Crystal, Space group, Case, Theory, Remark, Result
hexagonal La2O3, P-3m1, "interstitial O, net spin 1 μB at charge +1 and 0 μB at charge 0", DD-r²SCAN, one charge is never the lowest (negative U); such values missed their lab check, vertical emission energy for radiative electron capture at charge state +1 3.75 eV
ferroelectric orthorhombic HfO2, -, "C_O defect, oxygen site having 3 hafnium neighbours, mean distance 2.10 Å, excess of spin-up over spin-down worth 0 μB at charge 0 and 1 μB at charge -1, charge -1 relaxed to a metastable form", DD-r²SCAN, a lower electronic state was found; such values missed their lab check, "vertical emission energy for radiative electron capture at charge state 0 0.12 eV; vertical photoionisation energy for electron release from charge state -1 4.80 eV; E_em for hole capture at q = -1 (vertical, if radiative) 2.08 eV; vertical absorption energy for exciting a valence band electron to the defect at charge 0 6.75 eV"
wurtzite GaN, P63mc, "interstitial Fe, net spin 4 μB at charge +2 and 3 μB at charge +1", DD-r²SCAN, such values missed their lab check, "vertical emission energy for radiative electron capture at charge state +2 0.95 eV; vertical photoionisation energy for electron release from charge state +1 2.31 eV; E_em for hole capture at q = +1 (vertical, if radiative) 1.38 eV; vertical absorption energy for exciting a valence band electron to the defect at charge +2 2.74 eV"
monoclinic ZrO2, "P21/c, no. 14", "C_i defect, spin state with total moment 1 μB for defect charge -3 and 0 μB for defect charge -4, metastable form of the defect at charge -3", r2SCAN, one charge is never the lowest (negative U); the same atoms are lower as another defect; such energies were too low in their lab check, vertical emission energy for radiative electron capture at charge state -3 0.16 eV; vertical photoionisation energy for electron release from charge state -4 2.57 eV